DFT results

When BaLaAuSe2S [Cmcm] is calculated with HSE06 with spin–orbit coupling, the intrinsic carrier concentration at 900 K is 1.9e+14 cm^-3.
When a Nb substitutional on Zr (Nb_Zr) in OTeZr [P4/nmm] (growth conditions giving the lowest defect formation energy) is calculated with r²SCAN+rVV10 with HSE06 band edges, the formation energy at the VBM for charge state +1 is 0.86 eV and the formation energy at the VBM for charge state 0 is 1.04 eV.
We ran r2SCAN meta-GGA on the Mössbauer hyperfine parameters of 193Ir in IrSb5Zr10 [I422] and found that its iridium quadrupole splitting Δ is 3.07 mm/s, its principal component of the electric field gradient at the iridium site is 19.9 ×10²¹ V/m² and its η of the EFG at Ir is 0.00.
We ran r2SCAN meta-GGA on the 193Ir Mössbauer spectrum of ThIrSi3 [I4mm] and found that its iridium quadrupole splitting Δ is -0.67 mm/s, its principal component of the electric field gradient at the iridium site is -4.34 ×10²¹ V/m² and its η of the EFG at Ir is 0.00.
When the Mössbauer hyperfine parameters of 197Au in AuC2SZr4 [P-6m2] is calculated with r2SCAN meta-GGA, the gold quadrupole splitting Δ is -3.06 mm/s, the principal component of the electric field gradient at the gold site is -28.9 ×10²¹ V/m² and the η of the EFG at Au is 0.00.
We ran r²SCAN with spin–orbit coupling on AsCrPd14 [Amm2] and found that its magnetocrystalline anisotropy energy per unit volume is 0.30 MJ/m³ and its magnetocrystalline anisotropy (MCA) is 0.45 meV per magnetic atom.
When the Sr self-interstitial (Sr_i) in rock-salt strontium oxide [Fm-3m] (growth conditions giving the lowest defect formation energy) is calculated with r²SCAN with HSE06 band edges (remark: further charges may be stable), the formation energy at the VBM for charge state +2 is -1.35 eV.
We ran r²SCAN with spin–orbit coupling on B4HfMn [P6/mmm] and found that its local orbital moment on Mn for spin quantisation along the c axis is 0.038 Bohr magnetons and its μ_orb of Mn (spins ∥ a) is 0.018 Bohr magnetons.